Calculated properties

CrWO4 (#12) / r²SCAN / mass per unit volume 7.95 g/cm³ / formation energy with respect to competing phases -23 meV atom⁻¹ / energy of cohesion 6.15 eV/atom
BiMgO3 (#14) / HSE06 / theoretical band gap E_g 2.37 eV
MnPt6Cu (#225), (111) face / r²SCAN (remark: on the Pt3Cu side of (111), next to Pt) / r²SCAN barrier height ΔE‡ for dissociating adsorbed CH4 0.77 eV / r2SCAN activation energy for CH4 dissociation from the gas phase 0.687 eV / transition-state energy E_TS for dissociative adsorption of CH4 (r²SCAN) 0.69 eV
Ba2Zr3Nb4O18 (#14) / G0W0@r²SCAN / minimum over k of E_c(k) − E_v(k) in r2SCAN-based G0W0 5.31 eV / ΔE_g (direct minus fundamental, G0W0 from r²SCAN) 0.06 eV
Mn5Si3-type Y5Si3 / r²SCAN+rVV10 / theoretical band gap E_g 0.00 eV [measured: band gap = 0 eV (a metal, no gap)]
Co4Pt (#87), (231) face / r²SCAN+rVV10 / E_surf 2.58 J/m^2
LiSrN (#131), interstitial H (H_i) / the study of a defect in HSE06 (with r²SCAN+rVV10's lattice and size correction) / HSE06 formation energy of H_i⁺ at the VBM (H2 gas reference) -0.75 eV
K3Ta4O12 (#229), neutral vacancy on the O sublattice (V_O), O-rich chemical potentials / r²SCAN / E_form 0.10 eV